First-principles data

Crystal & System & Theory & Remark & Result \\
\hline
amorphous In-Ga-Zn oxide (In:Ga:Zn = 5:1:3) & Ga atom (bonded to 4 O; 2.36 Å from the defect) at interstitial H (charge -1; as a hydroxyl; nearest metals Ga at 2.4 Å, Ga at 2.5 Å, In at 2.6 Å, Zn at 3.0 Å and In at 3.1 Å) & LAK on r²SCAN geometries & such values missed their lab check; a learned potential made the glass; it may ionize in a larger cell; metals trap two of the electrons, and in HSE06 such forms are almost never as stable as charge +1; includes a lasting rearrangement of the glass & C_Q(⁷¹Ga) 19.1 MHz \\
gaseous Ti(OH)⁻ & triplet, anion of: hydroxotitanium & r²SCAN-D4//ωB97X-D3(BJ) & the singlet is spin-contaminated, so the true gap is probably about twice this & electronic energy of the singlet state with respect to the triplet state 0.39 eV \\